DFT results

We ran r2SCAN meta-GGA on Ba3MgO (Pm-3m) (+2% biaxial strain in the (001) plane, other dimensions held) and found that its average nearest-neighbor distance ⟨dNN⟩ is 3.059 Å, its shortest Ba–neighbor distance in the first coordination shell is 2.797 Å and its maximum distance from Ba to its first-shell neighbors is 2.853 Å.
When Ca2AlF8 (C2/m) (+4.5% shear strain between [100] and [010]) is calculated with r2SCAN meta-GGA, the average nearest-neighbor distance ⟨dNN⟩ is 1.979 Å, the shortest F–neighbor distance in the first coordination shell is 1.779 Å and the maximum distance from F to its first-shell neighbors is 2.372 Å.
When Ga2Se2Te (Immm, orthorhombic) (at the lattice parameters of Sc2Se2Te) is calculated with r2SCAN meta-GGA, the average nearest-neighbor distance ⟨dNN⟩ is 2.654 Å and the average distance from the Ga site to its 6 nearest neighbors is 2.741 Å.
When NaK3TiS4 (P-43m, cubic) (at the lattice parameters of NaAg3TiS4) is calculated with r2SCAN meta-GGA, the average nearest-neighbor distance ⟨dNN⟩ is 2.472 Å and the average distance from the K site to its 4 nearest neighbors is 2.536 Å.
We ran r2SCAN meta-GGA on LuCoPO (P4/nmm, tetragonal) (+1.5% biaxial strain parallel to (001), zero out-of-plane strain) and found that its average nearest-neighbor distance ⟨dNN⟩ is 2.201 Å, its shortest P–neighbor distance in the first coordination shell is 2.204 Å and its maximum distance from P to its first-shell neighbors is 2.204 Å.
When HfSH2 (Pmn21) (on the lattice of HfSeH2) is calculated with r2SCAN meta-GGA, the average nearest-neighbor distance ⟨dNN⟩ is 2.126 Å and the average distance from the S site to its 14 nearest neighbors is 2.856 Å.
When ordered W0.75Mo0.25S0.5Se1.5 (P3m1, trigonal) (+1.5% biaxial strain parallel to (0001), zero out-of-plane strain) is calculated with r²SCAN+D3(BJ), the average nearest-neighbor distance ⟨dNN⟩ is 2.508 Å, the shortest Se–neighbor distance in the first coordination shell is 2.527 Å and the maximum distance from Se to its first-shell neighbors is 2.532 Å.
We ran r2SCAN meta-GGA on La3YBi4 (Cmmm, orthorhombic) ([100]–[001] shear strain: +6.75%) and found that its average nearest-neighbor distance ⟨dNN⟩ is 3.166 Å, its shortest La–neighbor distance in the first coordination shell is 3.180 Å and its maximum distance from La to its first-shell neighbors is 3.454 Å.
We ran HSE06 hybrid DFT on chalcopyrite AgInTe2 (under uniaxial strain of +2.25% in the [110] direction, other dimensions fixed) and found that its average nearest-neighbor distance ⟨dNN⟩ is 2.825 Å, its shortest Ag–neighbor distance in the first coordination shell is 2.831 Å and its maximum distance from Ag to its first-shell neighbors is 2.846 Å.
We ran r2SCAN meta-GGA on Cu2Si (P-62m, hexagonal) (at the lattice parameters of Pd2Si) and found that its average nearest-neighbor distance ⟨dNN⟩ is 2.430 Å and its average Cu-site bond length (first coordination sphere) is 2.656 Å.
When NiLi3 (P4/mmm, tetragonal) (at the lattice parameters of NiAu3) is calculated with DFT (PBEsol), the average nearest-neighbor distance ⟨dNN⟩ is 2.599 Å and the average Li-site bond length (first coordination sphere) is 2.863 Å.
When GeS2 (P4_2/nmc, tetragonal) ([100]–[001] shear strain: +3.6%) is calculated with r²SCAN+D3(BJ), the average nearest-neighbor distance ⟨dNN⟩ is 2.232 Å, the shortest S–neighbor distance in the first coordination shell is 2.231 Å and the maximum distance from S to its first-shell neighbors is 2.235 Å.
When NaLiCuPS4 (I-4, tetragonal) (+1.6% biaxial strain parallel to (001), zero out-of-plane strain) is calculated with r2SCAN meta-GGA, the average nearest-neighbor distance ⟨dNN⟩ is 2.255 Å, the shortest Li–neighbor distance in the first coordination shell is 2.519 Å and the maximum distance from Li to its first-shell neighbors is 2.519 Å.
We ran r2SCAN meta-GGA on CaLa2YRu (P4/mmm, tetragonal) (at the lattice parameters of SrLa2YRu) and found that its average nearest-neighbor distance ⟨dNN⟩ is 3.049 Å and its average distance from the Ca site to its 12 nearest neighbors is 3.990 Å.
We ran r2SCAN meta-GGA on CaZn2Al (R-3m) (on the lattice of CaCu2Al) and found that its average nearest-neighbor distance ⟨dNN⟩ is 2.656 Å and its average distance from the Zn site to its 7 nearest neighbors is 2.691 Å.
We ran HSE06 hybrid DFT on ordered CuIn0.5Al0.5Se2 (I-4, tetragonal) (+1.5% biaxial strain parallel to (001), zero out-of-plane strain) and found that its average nearest-neighbor distance ⟨dNN⟩ is 2.465 Å, its shortest In–neighbor distance in the first coordination shell is 2.617 Å and its maximum distance from In to its first-shell neighbors is 2.617 Å.